crystal; space group; system; functional; remark; result
WMoCu2Al8; P312; -; r²SCAN+SOC; -; density of states within about 0.4 eV of the Fermi level 0.538 states/eV per atom
ZrNi2Cu; I4/mmm, #139; (100) facet, film thickness 7.6 Å; HSE03+SOC; -; work function 3.90 eV
Ca4PtBiO; I4mm, #107; Cl substitutional on O, 1 out of 5; HSE06 hybrid DFT; -; density of states within about 0.4 eV of the Fermi level 0.279 states/eV per atom
Cu3ZnF8; Cm, #8; Ag substitutional on Cu (site 2 of 3), 1 out of 9; DFT (PBEsol); -; largest spin moment on one atom 0.767 μB
La6Ni4N6Sb3P; Amm2, #38; -; PET-OMat-S (machine-learned potential); -; "highest zone-centre vibration of the computed cell 753.5 cm⁻¹; energy of mixing from La3Ni2N3P2 and La3Ni2N3Sb2 in the I4/mmm structure -2.603 meV/atom"
GeSeTe; I212121, #24; -; HLE16; -; median energy of the optical transitions 3.984 eV
ordered Cd0.2Zn0.8S0.6Se0.4; I-4m2, #119; (100) facet, film thickness 5.9 Å; DFT (PBEsol); -; ionization potential 5.47 eV
MoPt2Se2S3Te; P1; -; r2SCAN meta-GGA; doubtful: it includes the strain energy of another functional's geometry; energy of mixing from MoPt2Se5Te and MoPt2S5Te in the Cm structure -1.075 meV/atom
ordered Mg0.125Cd0.75Hg0.125Te; Pm, #6; Bi substitutional on Te (site 7 of 8), 1 out of 16; r2SCAN meta-GGA; -; "lattice constant a 7.990 Å; lattice constant b 4.625 Å; lattice constant c 15.49 Å; mean distance from the doped site to its 4 nearest neighbours 2.866 Å; change in volume per atom 0.378 %"
Y3O4Cl; Cmcm, #63; neutral vacant O site (site 1 of 3), vs. pure elements, 32 atoms/cell; vdW-DF-C09; doubtful: it includes the strain energy of another functional's geometry; formation energy 7.20 eV
CuGaTeS; Cc, #9; -; r2SCAN meta-GGA; -; "mean distance from Te to its 4 nearest neighbours 2.600 Å; mean distance from S to its 4 nearest neighbours 2.316 Å"
Pt3Ge2; Cmcm, #63; Ta substitutional on Ge (7-fold site), 1 out of 12; r²SCAN+SOC; doubtful: it includes the strain energy of another functional's geometry; substitution energy 0.34 eV
CaBi2F8; -; (100)-cut slab, ≈8-Å-thick layer with the outermost F substituted by H, indices in the ordered crystal's lattice basis; r2SCAN meta-GGA; -; electron affinity 2.61 eV
Tl2PbZrSe4; C2/c, #15; Hf substitutional on Zr, 1 out of 4; vdW-DF3-opt2; -; "calculated widest gap near the Fermi level 0.590 eV; calculated gap between filled and empty levels 0.590 eV"
MgYTl; P-62m, #189; -; DFT (PBEsol); -; calculated band gap 0.00 eV
Hf4InTe8; R-3m; -; MS1; -; density of states within about 0.4 eV of the Fermi level 0.336 states/eV per atom
ordered Mg0.25Zn0.75S0.875Se0.125; P3m1, #156; -; DSH; -; "calculated widest gap near the Fermi level 3.476 eV; calculated gap between filled and empty levels 3.476 eV"
Sc4C2F; R-3m, #166; (11-20) facet, film thickness 8.2 Å; HSE06 hybrid DFT; doubtful: it includes the strain energy of another functional's geometry; surface energy 1.73 J/m²
BaMgTe2O7; Ama2, #40; -; PBE0-1/3; -; "calculated widest gap near the Fermi level 5.488 eV; calculated gap between filled and empty levels 5.488 eV"
Sr3SeTe2; P-3m1, #164; neutral Se interstitial, simulation box of 24 atoms; HISS; -; "calculated widest gap near the Fermi level 2.821 eV; calculated gap between filled and empty levels 2.821 eV"
Ga3As2Sb; Cmc21, #36; -; PET-OMat-S (machine-learned potential); -; volume 25.8 Å³ per atom
MoP; -; (110) film, about 8 Å thick, with N for the outermost P; HSE06 hybrid DFT; -; calculated band gap 0.00 eV
ordered LaIn0.2Al0.8; P4/mmm, #123; neutral vacant Al site (site 2 of 2), vs. pure elements, 40 atoms/cell; HSE06 hybrid DFT; doubtful: it includes the strain energy of another functional's geometry; formation energy 1.15 eV
La4Sn3; I-43d, #220; -; HSE06 hybrid DFT; -; bulk modulus 49 GPa